formula; system; theory; remark; result
HfSiO4 glass; reaction Hf-O + CH3OH → Hf-OCH3 + H-O of one molecule with one Hf-O bond, at one 2.02 Å bond picked as typical, with the attacked Hf bonded to 6 O, and the leaving O to 3 Hf at angles of 113° and 147° to the bond; r2SCAN+rVV10; "a learned potential made the glass; other bonds change too"; zero-point shift in the energy of the molecular precursor state at the bond (free gas and empty glass as reference) 0.14 eV
Zn2SiO4 glass; reaction Si-O + H2 → Si-H + H-O of one molecule with one Si-O bond, at one 1.68 Å bond picked as typical, with the attacked Si bonded to 4 O, and the leaving O to 1 Si and 3 Zn at angles of 87°, 108° and 108° to the bond; r2SCAN+rVV10; a learned potential made the glass; zero-point shift in the energy of the molecular precursor state at the bond (free gas and empty glass as reference) 0.15 eV
fluorine-doped silicate glass (SiOF) with 7 at% F (Si36F8O68 supercell); reaction Si-F + H2S → Si-SH + HF of one molecule with one Si-F bond, at one 1.58 Å bond picked for a low transition state and for a low product, with the attacked Si bonded to 1 F and 3 O, and the leaving F to 1 Si; r2SCAN+rVV10; the glass is a bond-switching model; "zero-point shift in the energy of the molecular precursor state at the bond (free gas and empty glass as reference) 0.04 eV; transition-state ΔZPE with respect to the free molecule and the bare glass -0.01 eV; zero-point contribution to the reaction energy (referenced to the isolated molecule and the empty glass, by-product in the gas phase) 0.02 eV"
GeSe2 glass; reaction Se-Se + HBr → Se-Br + H-Se of one molecule with one Se-Se bond, at one 2.35 Å bond picked as typical, with the attacked Se bonded to 1 Se and 1 Ge, and the leaving Se to 1 Se and 1 Ge at an angle of 91° to the bond; r2SCAN+rVV10; "a learned potential made the glass; includes a lasting rearrangement of the glass"; "zero-point shift in the energy of the molecular precursor state at the bond (free gas and empty glass as reference) 0.03 eV; transition-state ΔZPE with respect to the free molecule and the bare glass 0.05 eV; ZPE(products) − ZPE(free reactant molecule) − ZPE(empty glass) 0.05 eV"
As2Se3 glass; reaction As-As + H2 → As-H + H-As of one molecule with one As-As bond, at one 2.54 Å bond picked as typical, with the attacked As bonded to 2 Se and 1 As, and the leaving As to 2 Se and 1 As at angles of 86° and 96° to the bond; r2SCAN+rVV10; a learned potential made the glass; "zero-point shift in the energy of the molecular precursor state at the bond (free gas and empty glass as reference) 0.09 eV; transition-state ΔZPE with respect to the free molecule and the bare glass 0.05 eV; ZPE(products) − ZPE(free reactant molecule) − ZPE(empty glass) 0.15 eV"
a-SiC:H (42 at.% H, Si40C44H60); reaction Si-H + HBr → Si-Br + H2 of one molecule with one Si-H bond, at one 1.5 Å bond picked for a low transition state, with the attacked Si bonded to 1 H and 3 C, and the leaving H to 1 Si; r2SCAN+rVV10; the glass is a bond-switching model; "zero-point shift in the energy of the molecular precursor state at the bond (free gas and empty glass as reference) 0.04 eV; transition-state ΔZPE with respect to the free molecule and the bare glass 0.01 eV; zero-point contribution to the reaction energy (referenced to the isolated molecule and the empty glass, by-product in the gas phase) -0.10 eV"
amorphous Si-O-C network in which 9% of the atoms are C and none are H (model stoichiometry Si42C10O64); reaction Si-O + HBr → Si-Br + H-O of one molecule with one Si-O bond, at one 1.67 Å bond picked as typical, with the attacked Si bonded to 3 O and 1 C, and the leaving O to 2 Si at an angle of 131° to the bond; r2SCAN+rVV10; the glass is a bond-switching model; "zero-point shift in the energy of the molecular precursor state at the bond (free gas and empty glass as reference) 0.05 eV; transition-state ΔZPE with respect to the free molecule and the bare glass 0.12 eV; ZPE(products) − ZPE(free reactant molecule) − ZPE(empty glass) 0.16 eV"
hydrogenated amorphous silicon carbon nitride (SiCN:H) with 21 at.% H (model composition Si46N32C26H28); reaction Si-H + H2 → Si-H + H2 of one molecule with one Si-H bond, at one 1.47 Å bond picked for a low transition state, with the attacked Si bonded to 1 H, 2 N and 1 C, and the leaving H to 1 Si; r2SCAN+rVV10; "the glass is a bond-switching model; this glass's gap and easiest reactions may be those of defects"; zero-point shift in the energy of the molecular precursor state at the bond (free gas and empty glass as reference) 0.19 eV
amorphous La2Hf2O7; reaction La-O + H2O → La-OH + H-O of one molecule with one La-O bond, at one 2.5 Å bond picked for a low product, with the attacked La bonded to 7 O, and the leaving O to 2 Hf and 1 La at angles of 105° and 108° to the bond; r2SCAN+rVV10; "a learned potential made the glass; other bonds change too; the energy may include a settling of the glass"; zero-point shift in the energy of the molecular precursor state at the bond (free gas and empty glass as reference) 0.13 eV
amorphous CaMgSi2O6; reaction Ca-O + H2 → Ca-H + H-O of one molecule with one Ca-O bond, at one 2.33 Å bond picked as typical, with the attacked Ca bonded to 8 O, and the leaving O to 1 Si, 1 Mg and 2 Ca at angles of 84°, 91° and 140° to the bond; r2SCAN+rVV10; a learned potential made the glass; zero-point shift in the energy of the molecular precursor state at the bond (free gas and empty glass as reference) 0.20 eV
amorphous Hf2Si2O5N2; reaction Hf-O + NH3 → Hf-NH2 + H-O of one molecule with one Hf-O bond, at one 2.24 Å bond picked for a low transition state, with the attacked Hf bonded to 6 O, and the leaving O to 1 Si and 2 Hf at angles of 98° and 142° to the bond; r2SCAN+rVV10; "a learned potential made the glass; other bonds change too; includes a lasting rearrangement of the glass"; "zero-point shift in the energy of the molecular precursor state at the bond (free gas and empty glass as reference) 0.13 eV; transition-state ΔZPE with respect to the free molecule and the bare glass 0.00 eV; ZPE(products) − ZPE(free reactant molecule) − ZPE(empty glass) 0.11 eV"
amorphous GeSe; reaction Ge-Ge + CH3OH → Ge-OCH3 + H-Ge of one molecule with one Ge-Ge bond, at one 2.55 Å bond picked for a low transition state, with the attacked Ge bonded to 1 Se and 3 Ge, and the leaving Ge to 3 Se and 1 Ge at angles of 110°, 110° and 127° to the bond; r2SCAN+rVV10; "a learned potential made the glass; other bonds change too"; "zero-point shift in the energy of the molecular precursor state at the bond (free gas and empty glass as reference) 0.06 eV; ZPE(products) − ZPE(free reactant molecule) − ZPE(empty glass) -0.03 eV"